DFT results

a constant relaxation time in r2SCAN with spin-orbit coupling gives mercury(I) oxide (Hg2O) (C2/c, No. 15) (temperature: 600) a Seebeck coefficient without doping at 600 K of -29 μV/K.

a constant relaxation time in r2SCAN with spin-orbit coupling predicts that titanium triselenide (TiSe3) (Pmmn, No. 59) (temperature: 600) has a Seebeck coefficient without doping at 600 K of -122 μV/K.

a constant relaxation time in r2SCAN with spin-orbit coupling predicts that LuNd3N4 (P4/mmm, No. 123) (temperature: 600) has a Seebeck coefficient without doping at 600 K of -75 μV/K.

a constant relaxation time in r2SCAN with spin-orbit coupling gives As2TeSe2 (R-3m) (temperature: 600) a Seebeck coefficient without doping at 600 K of -41 μV/K.

a constant relaxation time in r2SCAN with spin-orbit coupling predicts that kesterite-type CZTSe has a Seebeck coefficient without doping at 600 K of -78 μV/K, a Seebeck coefficient with 10²⁰ electrons per cm³ at 600 K from the bands alone of -109 μV/K and a Seebeck coefficient with 10²⁰ holes per cm³ at 600 K from the bands alone of 254 μV/K.